Computed values

When C on Si's site next to interstitial H in diamond cubic Si (Fd-3m) (charge -1, C3v symmetry, local vibrational mode: the 4th highest of 4) is calculated with r2SCAN, the share of the mode's kinetic energy (on the defect's C) is 0.45, the share of the mode's kinetic energy (on a Si 1.95 Å from the defect's C, the higher in share of 2 such) is 0.11, the share of the mode's kinetic energy (on a Si 1.96 Å from the defect's C) is 0.10, the share of the mode's kinetic energy (on a Si 1.95 Å from the defect's C, the lower in share of 2 such) is 0.10, the share of the mode's kinetic energy (on the defect's H) is 0.04 and the angle of the motion from a ⟨111⟩ direction (for the defect's C) is 3 degrees.
We ran r2SCAN-D4//PBE0-D3(BJ) on the gas-phase reaction InMe2(OiPr) + HF → InMeF(OiPr) + CH4 (remark: not checked against measurements) and found that its reaction enthalpy at 298 K is -105.5 kJ/mol.
When gaseous Me2S2⁻ (doublet, anion of: dimethyl disulfide) is calculated with ωB97X-D3(BJ), the Hirshfeld charge on each CH3 group is -0.14 e, the Hirshfeld charge on each S atom is -0.36 e, the Hirshfeld spin population on each CH3 group is 0.04, the lowest Hirshfeld spin population on one S atom is 0.46 and the highest Hirshfeld spin population on one S atom is 0.47.
We ran LAK ΔSCF on r2SCAN geometries on a Zn atom (neighbours O at 1.87, 2.10, 2.21 and 2.30 Å; H at 1.67 Å; nearest metal Zn at 2.62 Å; 1.67 Å from the defect) at interstitial H (charge -1; as H on metal; nearest metals Zn at 1.7 Å, Zn at 1.7 Å, Zn at 2.4 Å, Zn at 2.5 Å and Zn at 3.0 Å) in InGaZnO4 quenched into the amorphous state at 270 K ps⁻¹ (remark: not checked against measurements; a learned potential made the glass; usually not the lowest form at this charge; without the cell's charged background, about 0.2 eV higher per unit of positive charge) and found that its core-level Zn 2p binding-energy shift (relative to its element's mean in the defect-free film) is -0.16 eV.
When an N atom (in C12H33N4Ti; bonded to 2 C and Ti; N-C 1.45 to 1.46 Å, N-Ti 1.98 Å) of reacted Ti(NEtMe)4 (turned into C12H33N4Ti (with H from the slab, on O)) on OH-terminated α-cristobalite SiO2(101) bearing 4.9 single Si–OH groups per square nanometer (adsorbate coverage of 0.61 per nm²) is calculated with r2SCAN ΔSCF on r2SCAN+rVV10 geometries (remark: its lab check passed, but had no case like this; other products may be lower), the core-level N 1s binding energy (from the vacuum level of the adsorbate-free surface, calibrated to one measured line) is 402.65 eV.
When the electron-attachment-induced fragmentation of vapor-phase RuClBr2 into RuClBr⁻ and neutral Br is calculated with PBE0-D3(BJ)//ωB97X-D3(BJ) (remark: not checked against measurements), the thermochemical threshold energy at 0 K is -0.52 eV.
We ran harmonic transition-state theory on RPBE//rev-vdW-DF2 on bond scission in Ta(HI)NI* to give TaNI* and HI* on the N-terminated ε-TaN(10-11) slab and found that its log10 of the forward rate constant in s⁻¹ (200 °C) is 5.1, its log10 of the forward rate constant in s⁻¹ (300 °C) is 6.3, its log10 of the forward rate constant in s⁻¹ (400 °C) is 7.1 and its log10 of the backward rate constant in s⁻¹ (300 °C, per site at unit coverages) is 4.5.
When the oxidation of the Ge–H bond in Ge(OH)3-H by peracetic acid in aqueous solution (stepwise oxidation mechanism, 3 additional explicit waters, etchant concentration 1 mol/L) is calculated with PBE0-D3(BJ)/SMD//B3LYP-D4 (remark: this method missed its lab check; B3LYP-D4 and ωB97M-V disagree, so the saddle may be misplaced; ωB97M-V's barriers for Ge and SiGe are far above those from measured etch rates), the Gibbs energy barrier at 25 °C (largest rise from the reactants or any minimum reached first) is 109.1 kJ/mol and the log10 of the Eyring rate per bond in s⁻¹ (25 °C, 1 mol/L of etchant) is -6.3.